Simulation summary

[DFT (r2SCAN)] AuCd (Cmcm): mass per unit volume = 13.26 g/cm³, formation energy with respect to competing phases = 6 meV atom⁻¹, atomization energy per atom = 2.46 eV/atom, density of states at the Fermi energy = 0.28 per eV per atom [expt.: AuCd (trigonal, P31m): density = 14.02 g/cm³ (298 K, X-ray density, X-ray diffraction)]
[r2SCAN+rVV10] Na2Cr2CP2 (I4/mmm): bulk modulus = 76 GPa
[r2SCAN+rVV10] GdIrZn3Ga (Cmcm): volume = 17.5 Å³ per atom
[r2SCAN+rVV10] Li3TaS4 (P-43m): mass per unit volume = 2.54 g/cm³, formation energy with respect to competing phases = 101 meV atom⁻¹, atomization energy per atom = 4.48 eV/atom
[DFT (r2SCAN)] BeCN2 (Pmc21): calculated lowest direct bandgap = 4.59 eV
[DFT (r2SCAN)] CdCO3 (P-62c): mass per unit volume = 4.84 g/cm³, formation energy with respect to competing phases = 60 meV atom⁻¹, atomization energy per atom = 4.89 eV/atom [expt.: CdCO3 (otavite, R-3c): density = 5.03 g/cm³]
[r2SCAN+rVV10] ReNClF5 (P21/m): calculated lowest direct bandgap = 2.09 eV
[DFT (r2SCAN)] Eu4As2O (I4/mmm): G = 35.2 GPa, E = 87 GPa
[DFT (PBE)] Ti5NbSb2 (P-4m2): volume = 17.9 Å³ per atom
[DFT (r2SCAN)] NaLiAgSb (F-43m): electronic contribution to the dielectric constant from r2SCAN = 14.50
[DFT (r2SCAN)] RbC2O4F (Pmc21): volume = 17.7 Å³ per atom
[DFT (r2SCAN)] Li2PdP (P63/mmc): calculated band-gap energy = 0.00 eV